Calculated properties

## MgGa2HfO6 (space group R3)
DFT (LDA) results
orientationally averaged electronic relative permittivity εr,∞: 4.236
direction-averaged n(0): 2.058
birefringence (ne − no): -0.048

## Cd2Zn2STe3 (space group Amm2)
AK13 results
orientationally averaged electronic relative permittivity εr,∞: 6.327
direction-averaged n(0): 2.515

## K2BaMo2O8 (space group R-3m), -2% axial strain in the [1-100] direction
r²SCAN+D3(BJ)-ATM results
orientationally averaged electronic relative permittivity εr,∞: 2.956
direction-averaged n(0): 1.719

## Ca3Ga2P4 (space group C2/c)
DFT-PBEsol results
remark: doubtful
orientationally averaged electronic relative permittivity εr,∞: 10.26
direction-averaged n(0): 3.204

## Na5InO4 (space group C2/m)
DFT-PBEsol results
remark: doubtful
orientationally averaged electronic relative permittivity εr,∞: 3.611
direction-averaged n(0): 1.900

## MgLuNO (space group P4/mmm)
DFT-PBEsol results
remark: doubtful
orientationally averaged electronic relative permittivity εr,∞: 8.482
direction-averaged n(0): 2.913

## LiLa2AuO2Se2 (space group P-4m2), +0.8% biaxial strain in the (001) plane
DFT-PBEsol results
remark: doubtful
orientationally averaged electronic relative permittivity εr,∞: 7.921
direction-averaged n(0): 2.814

## Sr3Al2MoO9 (space group P-3m1)
r²SCAN+D3(BJ)-ATM results
orientationally averaged electronic relative permittivity εr,∞: 4.603
direction-averaged n(0): 2.145

## BiInO3 (space group Pnma)
DFT-PBEsol results
orientationally averaged electronic relative permittivity εr,∞: 6.479
direction-averaged n(0): 2.545

## Ca3SiO5 (space group P-43m)
DFT (LDA) results
orientationally averaged electronic relative permittivity εr,∞: 3.357
direction-averaged n(0): 1.832
birefringence (ne − no): 0.000
experiment: Ca3SiO5 (alite): refractive index 1.718 (at 589 nm); Ca3SiO5 (phase not stated): size of the birefringence 0.009

## Rb2NbSeCl5 (space group I4mm)
r²SCAN+D3(BJ)-ATM results
orientationally averaged electronic relative permittivity εr,∞: 3.483
direction-averaged n(0): 1.866

## KNaSe6At2 (space group R3)
DFT-PBEsol results
remark: doubtful
orientationally averaged electronic relative permittivity εr,∞: 7.928
direction-averaged n(0): 2.816

## BaCaScTaO6 (space group F-43m)
DFT-PBEsol results
orientationally averaged electronic relative permittivity εr,∞: 4.894
direction-averaged n(0): 2.212
birefringence (ne − no): 0.000

## Mg4Te2SSe (space group Pmm2)
DFT-PBEsol results
orientationally averaged electronic relative permittivity εr,∞: 5.143
direction-averaged n(0): 2.268

## Sr2Si2AsP3 (space group C2)
HLE16 results
orientationally averaged electronic relative permittivity εr,∞: 7.984
direction-averaged n(0): 2.826

## SrAl2S2Se2 (space group Cccm)
DFT-PBEsol results
orientationally averaged electronic relative permittivity εr,∞: 5.262
direction-averaged n(0): 2.294

## KNaLiVSe4 (space group I-4)
r²SCAN+D3(BJ) results
remark: doubtful
orientationally averaged electronic relative permittivity εr,∞: 5.476
direction-averaged n(0): 2.340

## RbIn2IBr2 (space group I4/mmm)
DFT-PBEsol results
orientationally averaged electronic relative permittivity εr,∞: 4.920
direction-averaged n(0): 2.218

## TlGaCl2F4 (space group C2/m)
DFT-PBEsol results
remark: doubtful
orientationally averaged electronic relative permittivity εr,∞: 3.481
direction-averaged n(0): 1.866

## Ge2BiGaSe5 (space group Cm)
DFT-PBEsol results
remark: doubtful
orientationally averaged electronic relative permittivity εr,∞: 21.22
direction-averaged n(0): 4.606

## K2PI5 (space group I4mm)
r²SCAN+D3(BJ) results
orientationally averaged electronic relative permittivity εr,∞: 4.483
direction-averaged n(0): 2.117
birefringence (ne − no): -0.331

## Ag4TiTe4 (space group I-42m)
DFT-PBEsol results
remark: doubtful
orientationally averaged electronic relative permittivity εr,∞: 11.09
direction-averaged n(0): 3.330

## K2GeH6 (space group P-3m1), using the K2SiH6 cell parameters
DFT-PBEsol results
remark: doubtful
orientationally averaged electronic relative permittivity εr,∞: 3.950
direction-averaged n(0): 1.988

## ZnN6 (space group C2), -2.4% biaxial strain in the (001) plane, other dimensions held
r²SCAN+D3(BJ)-ATM results
orientationally averaged electronic relative permittivity εr,∞: 3.039
direction-averaged n(0): 1.743

## YAgSeS (space group Cm)
DFT-PBEsol results
orientationally averaged electronic relative permittivity εr,∞: 8.010
direction-averaged n(0): 2.830

## K2Li2ZrTe4 (space group C222)
DFT-PBEsol results
orientationally averaged electronic relative permittivity εr,∞: 5.307
direction-averaged n(0): 2.304

## Al4S2TeSe3 (space group P1)
DFT (r2SCAN) results
orientationally averaged electronic relative permittivity εr,∞: 5.212
direction-averaged n(0): 2.283

## SrCd5Se6 (space group C2/m)
DFT (r2SCAN) results
remark: doubtful
orientationally averaged electronic relative permittivity εr,∞: 8.705
direction-averaged n(0): 2.950

## Ra4AsP3H4 (space group R3m)
DFT (r2SCAN) results
remark: doubtful
orientationally averaged electronic relative permittivity εr,∞: 5.665
direction-averaged n(0): 2.380

## KYSe2 (space group C2/m)
r²SCAN+D3(BJ) results
orientationally averaged electronic relative permittivity εr,∞: 4.864
direction-averaged n(0): 2.205

## MgNa2SnS4 (space group I-4)
DFT-PBEsol results
remark: doubtful: it relaxed to a cell whose proportions differ from the given one's by over 8%
orientationally averaged electronic relative permittivity εr,∞: 4.330
direction-averaged n(0): 2.081
birefringence (ne − no): 0.008

## Ca2Sc3GaTe8 (space group Pm), on the lattice of Ca2Al3GaTe8
DFT-PBEsol results
remark: doubtful
orientationally averaged electronic relative permittivity εr,∞: 10.89
direction-averaged n(0): 3.300